Computed values

indium–lutetium neutral-atom pair in isolation, head-on impact, CM-frame energies, lowest electronic state obtained; scalar-relativistic ωB97M-V (remark: not checked against measurements); r_min(E = 1 eV) 2.243 angstrom; r_min(E = 3 eV) 2.086 angstrom; r_min(E = 10 eV) 1.819 angstrom; r_min(E = 30 eV) 1.534 angstrom; r_min(E = 100 eV) 1.225 angstrom; r_min(E = 300 eV) 0.967 angstrom
polar Pca2₁ phase of HfO2 with 6.25 cat.% Ti, (111) film, εxx = εyy = -3%, single SQS cell (Hf30Ti2O64); r2SCAN meta-GGA (remark: not checked against measurements); average low-frequency dielectric constant at constant strain 21.7; out-of-plane static dielectric constant at fixed strain 24.2; ε∞ (mean) 4.87; ε11^S (static, a = long axis) 19.2; εb at fixed strain (static) 23.2; ε33^S (static, polar axis c) 22.6
m-HfO2, Ti at an interstitial site (Ti_{i}), total magnetization (μB): 0 for q = +2, 1 for q = +1; HISS (remark: the spin is unsure; a lower electronic state was found; this method missed its lab check); (+2/+1) defect level above the top of the valence band 4.83 eV; (+2/+1) defect level below the bottom of the conduction band 1.75 eV
16-formula-unit anatase TiO2 supercell with 1 Ce substituted for Ti, C2, fully optimized at zero pressure; DFT (PBEsol) (remark: not checked against measurements); lowest zone-center optical phonon frequency of the 48-atom cell without LO-TO splitting 52 cm^-1; highest optical phonon frequency at q = 0 (48-atom cell, no non-analytical correction) 818 cm^-1
InGaZnO4 (amorphous, low density, 5.24 g/cm³), Ga atom (bonded to 4 O; 2.78 Å from the defect) at an O vacancy (charge +2; the missing O was bonded to 1 In, 1 Ga and 1 Zn; nearest metals In at 2.3 Å, Zn at 2.4 Å, Ga at 2.8 Å, In at 3.1 Å and Ga at 3.4 Å); r2SCAN meta-GGA (remark: such values missed their lab check; a learned potential made the glass); ⁷¹Ga quadrupolar coupling constant C_Q 25.1 MHz; EFG asymmetry parameter η 0.70
gaseous AsMe, name: methylarsenic; binary-encounter-Bethe (BEB) theory on Hartree-Fock orbitals with an ωB97M-V threshold (remark: not checked against measurements); total ionisation cross section σ_ion for 70 eV electrons 7.34 Å²; total ionisation cross section σ_ion for 100 eV electrons 6.81 Å²; total ionisation cross section σ_ion for 200 eV electrons 5.05 Å²; total ionisation cross section σ_ion for 500 eV electrons 2.81 Å²; total ionisation cross section σ_ion for 1000 eV electrons 1.67 Å²
C14 Laves phase Li2Ca in P63/mmc, r2SCAN structure; PBEsol + Boltzmann transport with a constant relaxation time (remark: the same calculation in r2SCAN missed its lab check on Hall coefficients for a constant mean free path; a component's sign depends on the scattering that is assumed); ordinary low-field Hall coefficient RH for B ∥ a at 295 K (negative for electrons) -1.72 ×10⁻¹⁰ m³/C; low-field ordinary Hall coeff. (295 K, B ∥ c, n-type negative) -1.66 ×10⁻¹⁰ m³/C; directional mean of the ordinary Hall coefficient for ωcτ ≪ 1 at 295 K (RH < 0 for electrons) -1.70 ×10⁻¹⁰ m³/C
hcp Ru in P63/mmc, Cd on Ru's site; DFT (PBEsol) (remark: this method missed its lab check); relaxation volume ΔV_rel 4.6 Å^3; strain derivative of the formation energy under tensile biaxial strain in the (001) plane -104 meV/%; slope of defect formation energy vs. axial tensile strain, uniaxial stress in the [100] direction -38 meV/%
the aqueous cleavage of the Si-O bond of Si(OH)-O at a corner of the cube Si8O12, whose other corners bear H (a cluster model of SiO2) by H3PO4, 3 further explicit waters, etchant at 1 mol/L, associative path; r²SCAN-D4/SMD//B3LYP-D4 (remark: this method missed its lab check; the change with temperature is unreliable); decadic logarithm of the Eyring–Polanyi rate per bond in s⁻¹ at 80 °C with etchant at 1 mol dm⁻³ 0.1; decadic logarithm of the Eyring–Polanyi rate per bond in s⁻¹ at 160 °C with etchant at 1 mol dm⁻³ 0.4
diamond cubic Si in Fd-3m, no. 227, Be at an interstitial site (Be_{i}), spin state with total moment 1 μB for defect charge +1 and 0 μB for defect charge 0, metastable form of the defect at charge 0; DD-r²SCAN (remark: such values missed their lab check); E_rel (q = +1, from the q = 0 geometry) 0.05 eV; Huang–Rhys factor S for relaxation in charge state +1 from the geometry of charge state 0 1.8; 1D effective phonon energy ħΩ, charge +1, +1/0 CCD 26 meV; E_rel (q = 0, from the q = +1 geometry) 0.04 eV; Huang–Rhys factor S for relaxation in charge state 0 from the geometry of charge state +1 1.7; 1D effective phonon energy ħΩ, charge 0, +1/0 CCD 24 meV
zinc-blende SiC, Fe substituting for Si (Fe_{Si}); DD-RSH-CAM; distance between Fe and its nearest neighbor C in the +2 charge state 1.99 angstrom; distance of the Fe atom from the lattice site, charge +2 0.01 angstrom; distance between Fe and its nearest neighbor C in the +1 charge state 1.95 angstrom; distance of the Fe atom from the lattice site, charge +1 0.03 angstrom; distance between Fe and its nearest neighbor C in the 0 charge state 1.99 angstrom; distance of the Fe atom from the lattice site, charge 0 0.01 angstrom
an O vacancy with added H near the interface of amorphous Al2O3 on amorphous SiO2, 0.6 Å into the amorphous Al2O3 from interface 1; HISS (remark: one site in one model; a lower structure may be missing; includes a wider rearrangement of the stack; not checked against measurements); binding energy Eb referenced to an isolated H atom, positive for a bound state, for the Fermi level at the middle of the amorphous Al2O3 band gap 4.51 eV
reaction 3 Mo(PF3)6(g) + 2 SiHCl3(g) → Mo3Si(s) + SiCl4(g) + 18 PF3(g) + 2 HCl(g); optB88-vdW//rev-vdW-DF2 (remark: this method missed its lab check, putting depositions too far uphill); reaction energy (electronic) 10.01 eV; free energy change of the reaction at 200 °C, 1 bar of each gas -3.70 eV; free energy change of the reaction at 300 °C, 1 bar of each gas -6.28 eV; free energy change of the reaction at 400 °C, 1 bar of each gas -8.81 eV
gas-phase reaction between OsO4 and BH3 yielding the addition product OsH(O)3(BH2O); ωB97X-D3(BJ); Hirshfeld (stockholder) charge of osmium in the product 0.87 e; Hirshfeld (stockholder) charge of boron in the product 0.19 e
clean (001) face of TiSi2 in the C54 structure, O atom (bonded to N, and to Ti of the surface) of intact adsorbed N2O, adsorbate coverage of 0.64 per nm²; r²SCAN on r²SCAN+rVV10 geometries (remark: the thin slab distorts; the surface is metastable, as it has a lower form; at best metastable, as a reacted form is lower); O Bader charge (ground state) -0.67 e; Q_Bader of O (final state, incl. core-hole charge) -0.46 e; Bader electrons gained by the adsorbate upon core-hole creation (overestimates the charge transfer) 0.67
a rearranged form of fluorinated monoclinic ZrO2(-111), with F, after adsorbing 3.0 HF per nm², 1.33 nm² cell; rev-vdW-DF2//r²SCAN+rVV10 (remark: a rebuilt layer, which a real surface needn't reach); ΔV_vac relative to the unmodified surface, referenced to the bulk-like potential in the slab interior -0.07 eV